First-principles data

formula	symmetry	method	result
TiFe6Sn6	P6/mmm, No. 191	r2SCAN	B_0 111 GPa
Sc(SO4)Cl	P4/nmm, No. 129	HSE06	calculated minimum direct energy gap 6.13 eV; calculated E_g^SOC 5.84 eV